Simulation summary

At the DFT (r2SCAN) level, tetragonal AgRuTiY in P4mm, no. 99 shows a ρ(300 K) of 42.9 micro-ohm cm.